formula & space group & method & result \\
\hline
Na2ThN2 & P-3m1 & r²SCAN & heat of formation -0.87 eV atom⁻¹ \\
rhombohedral TlIO3 & R3m, no. 160 & HSE & V/N 19.5 Å³ per atom \\
hexagonal AlFeBaO4 & P63, no. 173 & r²SCAN+U & density ρ 4.29 g/cm^3; E_compound − E_competing phases 49 meV per atom \\
hexagonal Au2CuMg3Ho3 & P-62m, no. 189 & r²SCAN & V/N 21.7 Å³ per atom \\